Computed values

According to ωB97M-V//ωB97X-D3(BJ), gaseous RhBr (name: rhodium monobromide) (remark: the singlet is spin-contaminated, so the true gap is probably about twice this) has an electronic energy of the singlet state with respect to the triplet state of 0.28 eV.
At the HSE06+rVV10 on r²SCAN+rVV10 geometries level, Ag adatom on freestanding 1H-MoS<sub>2</sub> (monolayer, ε = 6% biaxial tension) with one S vacancy on each side, nearest to each other (where it lands, in a periodic sheet of 79 atoms) shows an absolute HOMO level on the vacuum scale, atom side of -5.95 eV and a LUMO level, with the atom-side vacuum level as zero of -5.11 eV.
According to HSE06 on r²SCAN geometries, an In atom (neighbours O at 2.06, 2.07, 2.07 and 2.08 Å; nearest metal In at 3.26 Å; 2.54 Å from the defect) at an O vacancy (charge +1; the missing O was bonded to 4 In; nearest metals In at 2.2 Å, In at 2.3 Å, In at 2.5 Å, In at 2.5 Å and Ga at 3.5 Å) in amorphous InGaZnO4 of low density (5.53 g/cm³) (remark: a learned potential made the glass; this form is never the stable one in HSE06) has an atomic s spin population ρ<sub>s</sub> in the PAW sphere of 0.002 electrons, a p contribution to the atom's net spin in its projector augmented-wave (PAW) sphere of 0.000 electrons and a d component of the site-projected spin magnetisation (PAW sphere) of 0.000 electrons.
According to rev-vdW-DF2//r²SCAN+rVV10, Si(110) bearing one H per top Si atom, following adsorption of 3.2 HF per nm² (1.25 nm² cell) (remark: a rebuilt layer, which a real surface needn't reach; r2SCAN+rVV10 missed its lab check on level shifts) has a surface-modification-induced change in vacuum level relative to the electrostatic potential at the slab center of 0.39 eV.
According to LAK on r²SCAN geometries, an O atom (neighbours Zn at 2.01 Å (which has 4 O), In at 2.13 Å (4 O), In at 2.17 Å (5 O), Zn at 2.24 Å (5 O); 3.65 Å from the defect) at an O vacancy (charge +1; the missing O was bonded to 3 In; nearest metals In at 2.1 Å, In at 2.2 Å, In at 2.6 Å, In at 3.3 Å and Zn at 3.5 Å) in amorphous 2:1:2 indium-gallium-zinc oxide (remark: a learned potential made the glass; this form is never the stable one in HSE06) has an atomic s spin population ρ<sub>s</sub> in the PAW sphere of 0.004 electrons and a p contribution to the atom's net spin in its projector augmented-wave (PAW) sphere of 0.052 electrons.
According to r2SCAN, Hf<sub>0.5</sub>Zr<sub>0.5</sub>O<sub>2</sub> in the polar orthorhombic Pca2_1 structure with Nb replacing 12.5% of the cations and 3.12% of the cation sites left empty for charge compensation (stress-free, one quasi-random Zr14Hf13Nb4O64 cell) has a mean static dielectric constant at fixed strain of 26.3, a static k value along the long a-axis at fixed strain of 22.6, a b-axis static k value at fixed strain of 26.9 and an ε<sub>c</sub> at fixed strain (static, polar axis) of 29.4.
At the r²SCAN ΔSCF on r²SCAN+rVV10 geometries level, a C atom (bonded to H, 2 C and Mg; one of 5 alike) of intact adsorbed MgCp2 on Ru(0001) surface with a 1/4 ML p(2×2) oxygen adlayer in hcp hollow sites (coverage 0.99 per nm²) (remark: not checked against measurements; partly dissociated, with a bond stretched by over 18%) shows a core-level C 1s binding-energy shift (relative to C bonded to H, 2 C and Mg in gaseous MgCp2, after adding the adsorbate-free surface's work function) of -0.60 eV, an initial-state part of the C 1s shift (relative to C bonded to H, 2 C and Mg in gaseous MgCp2, after adding the adsorbate-free surface's work function) of 1.29 eV and a final-state (screening) part of the C 1s shift (relative to C bonded to H, 2 C and Mg in gaseous MgCp2, after adding the adsorbate-free surface's work function) of -1.89 eV.
According to scalar-relativistic LDA, the isolated neutral Rh–Tl diatomic system (lowest electronic state found, head-on collision, by centre-of-mass energy) (remark: not checked against measurements; lacks spin-orbit coupling, which matters here) has an internuclear separation at closest approach for E = 1 eV of 1.917 Å, an internuclear separation at closest approach for E = 3 eV of 1.851 Å, an internuclear separation at closest approach for E = 10 eV of 1.703 Å, an internuclear separation at closest approach for E = 30 eV of 1.506 Å and an internuclear separation at closest approach for E = 100 eV of 1.245 Å.
At the r²SCAN+rVV10 level, W(CO)6 adsorbed on a full inhibitor layer of butanethiol (bound by BuSH → C4H9S* + ½ H2; 5.6 per nm²) on pristine (100) surface of TiN (1.78 nm² cell) (remark: not checked against measurements; its electronic state is in doubt; the reference layer relaxed to a lower form) shows a non-dissociative adsorption energy (negative if bound) of -0.32 eV.
According to ωB97M-V/SMD//B3LYP-D4 with no outer waters, the aqueous [VF<sub>3</sub>(H<sub>2</sub>O)<sub>3</sub>] complex (octahedral, triplet) has a highest occupied MO energy of -9.085 eV, a LUMO level (possibly a diffuse orbital) of 0.576 eV, a ΔE<sub>solv</sub> (continuum model) of -163.8 kJ/mol and an electric dipole moment (μ) of 10.95 D.
At the r²SCAN+rVV10 level, one Cs atom on a perfect, vacancy-free 1T-ZrS<sub>2</sub> ML sheet (freestanding) (where it lands) (remark: the spin state depends on the k-mesh) shows a Cs magnetic moment (Hirshfeld) of 0.00 μB and a total spin moment of the cell of 1 μB.
At the r²SCAN+rVV10 level, a gain peak (mostly the symmetric N-H stretch of weakly hydrogen-bonded NH2 bonded to Si; the higher in wavenumber of 2 such) in the infrared difference spectrum (after less before, reacting groups only, field normal to the surface, 20 cm-1 line width) of the step N-H* + MoCl5 → N-MoCl4* + HCl on (0001) face of beta-Si<sub>3</sub>N<sub>4</sub> carrying 6.0 NH<sub>2</sub> sites and 6.0 NH sites per nm² (1.5 nm² cell) (remark: not checked against measurements; the product may have lower forms) shows an increase in I<sub>IR</sub> per cell, reported as one line of the same peak amplitude of 22 km/mol.
According to LAK, Ti<sub>3</sub>AlC(001)/m-HfO<sub>2</sub>(001)/Ti<sub>3</sub>AlC(001) stack with an interstitial N (in the electrode's outer plane at interface 1, 7.5×10¹³ per cm²) (remark: one site in one model; not checked against measurements) has a formation energy with E<sub>F</sub> at the electrode Fermi level, relative to N<sub>2</sub> molecules of -2.45 eV.
At the r²SCAN+rVV10 level, a single Mo adatom on monolayer MoTe<sub>2</sub> (remark: this method missed its lab check on barriers; the adatom is metastable, as it's lower once it enters or rearranges the surface; functionals disagree on its spin) shows an adatom migration barrier for hopping in the most favourable direction of 0.184 eV.
At the rev-vdW-DF2 level, the elementary step MoBr<sub>2</sub>* → MoBr* + Br* on the Si termination of tetragonal MoSi<sub>2</sub>(112) at 12.1 nm⁻² O precoverage (1.24 nm² cell) (remark: the layer has a lower arrangement that the search missed; the saddle has no imaginary mode on a rigid slab; the surface itself rearranges; may include a further rebuilding of the surface) shows a length of the breaking Mo-Br bond in the transition state of 3.00 Å, a q<sub>Bader</sub>(ads) at the TS of -0.03 e and a ZPE correction to the forward barrier of -0.01 eV.
According to PBEsol ΔSCF on r²SCAN+rVV10 geometries, a C atom (bonded to H and 2 C, and to Rh of the surface; one of 2 alike) of intact adsorbed pyrrole on clean Rh(111) surface (coverage 1.01 per nm²) (remark: not checked against measurements) has a core-level C 1s binding-energy shift (relative to C bonded to H and 2 C in gaseous pyrrole, after adding the adsorbate-free surface's work function) of -0.13 eV.
At the rev-vdW-DF2//r²SCAN+rVV10 level, the reaction Mo(NtBu)2(NMe2)2 → C12H29MoN4* + H* (by C-H scission; Mo(NtBu)2(NMe2)2 = bis(tert-butylimido)bis(dimethylamido)molybdenum) on clean Cu(111) surface (1.48 nm² cell) (remark: not checked against measurements) shows a ΔE<sub>rxn</sub> (separated reactants → adsorbed products, surface annealed) of -0.63 eV.
At the LAK level, LiGe in No. 141 (r2SCAN structure) shows a ⟨v<sub>F</sub>⟩ of 8.97 ×10⁵ m/s.
At the RPBE on rescaled r²SCAN geometries level, a freestanding 0.54-nm-thick (111)-oriented thin film of RhSi (rhodium silicide) in No. 198 (8 atomic layers, unlike faces with the top one Rh-terminated and cut 0.81 Å above the next Si layer, 300 K, current along [1-21]) (remark: not checked against measurements) shows a width-normalized ballistic conductance of 2.63 G₀/nm, a ballistic conductance normalised to cross-sectional area of 0.372 ×10¹⁵ S/m², a conductance per unit cross section relative to bulk in the ballistic limit of 3.56 and a relative conductivity σ/σ<sub>bulk</sub> (constant-τ approximation, same τ for both) of 2.28.
According to PBEsol ΔSCF on r²SCAN+rVV10 geometries, a Mo atom (in C3H7Cl3MoO; bonded to O and 3 Cl, and to 2 O of the surface) of the adsorbed product of the step O-MoCl4* + iPrOH → O-MoCl3(OiPr)* + HCl (earlier: MoCl5 binds at O-H and loses Cl as HCl) on (101) surface of α-cristobalite SiO<sub>2</sub> with a single-silanol density of 4.9 nm⁻² (coverage 0.61 per nm²) (remark: not checked against measurements; the product may have lower forms; about the mean of a spin-split line; functionals disagree widely; less sure for a transition metal in a compound) has a core-level Mo 3d5/2 binding-energy shift (relative to Mo bonded to 6 C in gaseous hexacarbonylmolybdenum) of 2.70 eV.
At the r²SCAN+rVV10 level, Mn_6/h-BN monolayer (unreacted with the surface) (remark: this method missed its lab check) shows an energy of the heaped or upright form less the flat-lying form of -2.02 eV.
At the RPBE//r²SCAN+rVV10 level, HBr-dosed m-HfO<sub>2</sub>(-111), initially clean, at an uptake of 3.1 HBr nm⁻² (1.31 nm² cell) (remark: a rebuilt layer, which a real surface needn't reach) shows a surface-modification-induced change in vacuum level relative to the electrostatic potential at the slab center of 0.48 eV.
At the HSE06 level, an O vacancy near the interface of SiO<sub>2</sub> on Si-strained Si<sub>0.5</sub>Ge<sub>0.5</sub>(001) (0.7 Å into the amorphous SiO2 from interface 2, at a site bonded to 2 Si) (remark: one site in one model; this method missed its lab check) shows an isotropic 29Si hyperfine splitting constant of the atom bearing the most spin density, in the +1 charge state of -428.1 MHz.
According to r²SCAN+rVV10, interstitial C at the coincidence interface of Al-terminated θ-CuAl2(001) with two sheets of graphene (one solute atom per 1.08 nm², matched at 3:20 surface cells, rotated by 15°, graphene strained by 3.5% and -0.4%) (remark: not checked against measurements; an idealized interface, with no sites tried inside the graphene; may not be fully relaxed) has a surface segregation energy of an interstitial solute from bulk CuAl<sub>2</sub> onto the CuAl<sub>2</sub> fracture surface (< 0 when bound) of 0.00 eV.